DFT results

r2SCAN predicts that Sr2Ga7Ge in P-4m2 has a D_calc of 5.74 g/cm3, an energy relative to competing phases of 25 meV atom⁻¹, an E_coh of 3.17 eV per atom and a N(E_F) of 0.21 per eV per atom. HSE06 gives Cu2CdSiTe2Se2 in #42 a computed lowest direct bandgap of 1.16 eV. Boltzmann equation in r²SCAN+rVV10, with Cd's mass set to 200.6 gives Mg3CdTe4 (magnesium cadmium telluride) in #215 (temperature: 300, mass of: Cd, mass: 200.6) a coherence fraction κ_C/(κ_P + κ_C) at 300 K from r2SCAN BTE calculations with one element's mass modified of 1.96 %, a relative weight of four-phonon processes in the scattering of heat-conducting phonons at 300 K after changing the mass of one atomic species (r2SCAN Boltzmann transport) of 19.3 %, a phonon mean free path at 50% cumulative lattice thermal conductivity at 300 K (BTE, r2SCAN, one element's mass changed) of 93.3 nm, an a-axis lattice thermal conductivity κ_lat at 300 K with mass substitution on one element (r2SCAN, phonon BTE) of 4.81 W m-1 K-1, a b-axis lattice thermal conductivity at 300 K (BTE, r2SCAN) with the atomic mass of one element changed of 4.81 W m-1 K-1 and a c-axis lattice thermal conductivity at 300 K from the Boltzmann transport equation in r2SCAN with the atomic mass of one element altered of 4.81 W m-1 K-1. r2SCAN predicts that wurtzite ZnSe has a formation energy of -0.8 eV per atom. In experiments on ZnSe (F-43m), the formation enthalpy is -163 kJ/mol. AMSET without the carriers' screening of phonons (r²SCAN's bands fitted to HSE06's, with spin-orbit coupling) gives BeCdGe2P4 in I-4 an electron mobility at 600 K (AMSET) of 167 cm²/Vs, a Seebeck coefficient calculated with AMSET at 600 K and an electron concentration of 10¹⁹ cm⁻³ of -349 uV/K, an electron mobility μ_e at 600 K along the second-highest-mobility axis (AMSET) of 175 cm²/Vs, a polar optical phonon scattering rate of electrons in the pure crystal at 600 K of 24.7 per ps, a polar optical phonon (POP) fraction of intrinsic electron scattering at 600 K of 92 % and an AMSET n-type conductivity at 600 K for n = 10¹⁹ cm⁻³ of 158 S/cm. r2SCAN predicts that SrPbTeO6 in P312 has a magnetic moment per atom of 0.0 Bohr magnetons per atom. PBEsol gives a marcasite-type NiSe2(120) slab in #58 (non-spin-polarized) a γ_surf of 0.3 J/m2. DD-r²SCANH with spin-orbit coupling gives MgSn2O5 (magnesium tin oxide) in #63 a computed bandgap of 5.0 eV. HSE06+TS predicts that Pb3Bi2Se6 in R-3m (scheme: MBD-FI, parts: layers) has an exfoliation energy from HSE06 with the Tkatchenko–Scheffler correction of 15.4 meV/Å^2. r²SCAN+rVV10 predicts that MgZn3Se4 (magnesium zinc selenide) in #121 has a magnetic moment per atom of 0.0 Bohr magnetons per atom. r2SCAN gives a Gd2AsO5(101) slab in #85 a γ_surf of 0.9 J/m2. r2SCAN predicts that Gd2S3-type Sc2O3 has a computed lowest direct bandgap of 2.42 eV. As measured, Sc2O3 (cubic, Ia-3) has a band gap of 6.0 eV. Boltzmann equation in r²SCAN gives Zn3Ta2O8 in C2/c a coherence fraction κ_C/(κ_P + κ_C) at 300 K from r2SCAN BTE calculations of 6.97 %, a ratio of maximum to minimum directional lattice thermal conductivity at 300 K from the Boltzmann transport equation with the r2SCAN functional of 1.29, a lattice thermal conductivity along the least conductive direction at 300 K (BTE, r2SCAN) of 4.99 W m-1 K-1, an average frequency-normalised phonon linewidth at 300 K (Boltzmann transport, r2SCAN) of 2.10 % and an average κ_L (r2SCAN, 300 K) of 5.61 W m-1 K-1. r2SCAN predicts that BaMgTe2 (barium magnesium telluride) in #62 has an atomic volume of 35 Å³ per atom. r2SCAN gives Nd2Ni2Cd in P4/mbm an rms Fermi velocity of 3.93 10⁵ m/s. r²SCAN+rVV10 gives K3Hg4F12 (potassium mercury fluoride) in #204 a formation energy of -2.0 eV per atom. r²SCAN+U predicts that Mg3VO4 (magnesium vanadium oxide) in #221 has a formation energy of -2.8 eV per atom. HSE06 predicts that SrNb2O6 (strontium niobium oxide) in #62 has an electronic part of the relative permittivity (ε_el) of 4.49, a minimum optical phonon frequency at q = 0 of -83 cm⁻¹ and a wavenumber of the highest vibrational mode at the Brillouin zone center with TO–LO splitting of 904 cm⁻¹. r²SCAN+rVV10 gives TlPb3Se4 (thallium lead selenide) in #221 a formation energy of -0.6 eV per atom. HSE06 predicts that beta-YF3 (temperature: 300) has a κ_L,c (300 K, BTE, HSE06) of 2.86 W m-1 K-1. r2SCAN gives MgCoF6 (magnesium cobalt fluoride) in #148 a magnetic moment per atom of 0.0 Bohr magnetons per atom. r²SCAN with independent particles and HSE06's gap, where absorption reaches 1 per μm predicts that Bi2O3 (bismuth oxide) in #56 (remark: 0.57 eV above the gap) has an E(α = 1 μm⁻¹) of 3.76 eV. Boltzmann equation in PET-MAD, on a structure that the potential relaxed and DFT didn't, with Sn's mass set to 47.9 gives Sc2SnO5 (scandium tin oxide) in #63 (temperature: 300, mass of: Sn, mass: 47.9) a κ_C/(κ_P + κ_C) at T = 300 K (MLIP-based phonon BTE, mass substitution on one element) of 3.83 %, a proportion of heat-carrying phonon scattering due to 4-phonon interactions at 300 K (Peierls-Boltzmann equation, machine-learning force field, one element assigned a different mass) of 6.5 %, a phonon MFP at 50% κ_L accumulation at 300 K from the MLIP-based BTE with the atomic mass of one element modified of 77.4 nm, a phonon BTE thermal conductivity in the a direction at 300 K from an ML potential with a modified mass for one atomic species of 17.85 W m-1 K-1, a b-axis lattice thermal conductivity κ_lat at 300 K with mass substitution on one element (machine-learned interatomic potential, phonon BTE) of 12.84 W m-1 K-1 and a MLIP-based κ_ph parallel to c at 300 K from the Peierls–Boltzmann equation, with one element assigned a different atomic mass of 16.98 W m-1 K-1. r2SCAN gives Sr3Rh2 in R-3 a transport spin polarization (negative if minority spins dominate) of -5 %, a smallest unscreened plasma frequency for any polarisation direction of 1.47 eV, a highest Drude plasma frequency along any direction of 1.60 eV, a ρλ product of 48.5 10⁻¹⁶ Ω m², a product of bulk resistivity and mean free path along the most favourable axis of 43.2 10⁻¹⁶ Ω m² and a product of bulk resistivity and mean free path along the least favourable axis of 51.6 10⁻¹⁶ Ω m². strained cells' stresses (r²SCAN) gives Cu2Al2Te3S in C2 a longitudinal elastic constant supplied to AMSET of 101 GPa. r²SCAN+U with independent particles and HSE06's gap gives Cu3Mo2O9 (copper molybdenum oxide) in #62 (gap: HSE06, wavelength: 248, thickness: 500) a variation of the optical absorption onset with polarisation of 0.08 eV, an α at λ = 248 nm of 24.34 per μm, a maximum theoretical power conversion efficiency (PCE) of a solar absorber layer 500 nm thick of 0.9 %, an ε_∞ (IPA) of 4.11 and a V_d of 21.1. HSE06 gives LuMoO4 (lutetium molybdenum oxide) in #15 an atomic volume of 12 Å³ per atom. r²SCAN+U gives Ga4V2O9 (gallium vanadium oxide) in #12 a magnetic moment per atom of 0.0 Bohr magnetons per atom. r²SCAN+rVV10 predicts that Ga2SiTe in I-42d has a lattice thermal conductivity along the a axis at 300 K from the Boltzmann transport equation with r2SCAN of 12.75 W m-1 K-1, a lattice thermal conductivity along the b axis at 300 K (BTE, r2SCAN) of 12.75 W m-1 K-1, a lattice contribution to the c-axis thermal conductivity at 300 K from Boltzmann transport theory at the r2SCAN level of 11.10 W m-1 K-1, a Λ_50 at 300 K (phonon BTE, r2SCAN) of 165.3 nm, an isotropic average of the lattice thermal conductivity tensor at 300 K without isotopic disorder (phonon Boltzmann equation, r2SCAN meta-GGA) of 12.60 W m-1 K-1 and a four-phonon scattering fraction for heat-carrying modes at 300 K from the Boltzmann transport equation with r2SCAN of 10.2 %. PBEsol predicts that the (0001) surface plane of Sc2N (scandium nitride) in #166 has a γ_surf of 1.4 J/m2. r2SCAN gives KNa2AsO4 in #121 an ε_∞ (r2SCAN) of 2.47. r²SCAN0 gives rutile ZnF2 in P42/mnm a formation energy of -2.7 eV per atom. As measured, it has a formation enthalpy of -179 kcal/mol.